formula	space group	system	theory	atomic volume [Å³/atom]
PbCdSn2Se4	C2/m	+1.5% biaxial strain in the (010) plane	r2SCAN	27.5